Computed values

| Crystal | Space group | System | Method | Result |
|---|---|---|---|---|
| ordered ZnSi0.5Ge0.5P2 | Pc | +3.6% biaxial strain in the (010) plane | DFT (PBEsol) | atomic volume 20 Å3/atom |
| K2LiMnF6 | I4/mmm | - | PBE+U | largest local magnetic moment (spin contribution) 3.810 μ_B |